Calculations on NbHf<sub>2</sub>ZrN<sub>4</sub> in Cmmm (+2.4% [010] uniaxial strain) with GGA-PBE yield a mean atomic volume of 11.7 A^3/atom. Calculations on Nb<sub>3</sub>ZrSi<sub>4</sub> in Pmm2 with GGA-PBE yield a mean atomic volume of 16.4 A^3/atom.